Simulation summary

At the WC level, Ta$_5$Mo (C2/m, no. 12) shows a mean density of states in a window of roughly ±0.2 eV centred on E$_F$ of 1.057 states/eV per atom. At the rMGGAC level, BaAl (I4/mmm, no. 139) shows a mean density of states in a window of roughly ±0.2 eV centred on E$_F$ of 0.882 states/eV per atom. According to DFT (PBEsol), ordered Ge$_{0.5}$SiSn$_{0.5}$C (P3m1, no. 156) has a mean density of states in a window of roughly ±0.2 eV centred on E$_F$ of 0.169 states/eV per atom, a bulk resistivity × MFP, directional mean of 28.81 10⁻¹⁶ Ω m², a resistivity–mean free path product in the basal plane of 24.19 10⁻¹⁶ Ω m² and a ρ$_{0λ}$ along c of 46.62 10⁻¹⁶ Ω m². According to DFT (r2SCAN), Nb2Ru5Ir (Amm2) (on the lattice of V2Ru5Ir) has a mean density of states in a window of roughly ±0.2 eV centred on E$_F$ of 1.114 states/eV per atom. According to DFT (r2SCAN), Ta$_2$NbC$_3$ (Immm, no. 71) has a mean density of states in a window of roughly ±0.2 eV centred on E$_F$ of 0.302 states/eV per atom, a free-carrier plasma energy averaged over all directions of 7.520 eV and a bulk resistivity × MFP, directional mean of 7.955 10⁻¹⁶ Ω m². At the AM05 level, WMoSn (I4/mmm, no. 139) shows a mean density of states in a window of roughly ±0.2 eV centred on E$_F$ of 0.334 states/eV per atom. According to AM05+SOC, Heusler FeCo2Ge (Fm-3m) (-0.8% uniaxial strain along [111]) has a mean density of states in a window of roughly ±0.2 eV centred on E$_F$ of 1.116 states/eV per atom, a largest local magnetic moment (spin contribution) of 2.781 Bohr magnetons and a maximum absolute m$_{orb}$ over all atomic sites of 0.072 Bohr magnetons. According to hybrid DFT (HSE06), SrIrRh (Imma) has a mean density of states in a window of roughly ±0.2 eV centred on E$_F$ of 0.557 states/eV per atom, a G$_{VRH}$ of 58.24 GPa, a VRH Young's modulus of 153.3 GPa, a Poisson's ratio from the Hill-averaged bulk and shear moduli of 0.316, a longitudinal acoustic velocity (polycrystalline average) of 4.387 km/s and an isotropic aggregate V$_S$ of 2.274 km/s. At the WC level, TaVGe (P4/nmm) shows a mean density of states in a window of roughly ±0.2 eV centred on E$_F$ of 0.599 states/eV per atom. At the OFR2 level, NbCrN (P4/nmm, no. 129) (uniaxial strain ∥ [001]: -1%) shows a mean density of states in a window of roughly ±0.2 eV centred on E$_F$ of 0.383 states/eV per atom, a total energy per atom referenced to zero strain of 1.856 meV per atom and an applied uniaxial stress (σ > 0 for tension) of -5.018 GPa. At the DFT (r2SCAN) level, W2RuPt (P4/mmm) shows a mean density of states in a window of roughly ±0.2 eV centred on E$_F$ of 0.477 states/eV per atom, a Fermi-surface average of v$_F$ of 6.365 10⁵ m/s, a G$_{VRH}$ of 177.5 GPa, a VRH Young's modulus of 451.4 GPa, a second-order elastic constant C$_{11}$ of 467.5 GPa and a second-order elastic constant C$_{12}$ of 298.7 GPa. According to DFT (LDA), CSi2 (C2/m) has a mean density of states in a window of roughly ±0.2 eV centred on E$_F$ of 0.174 states/eV per atom.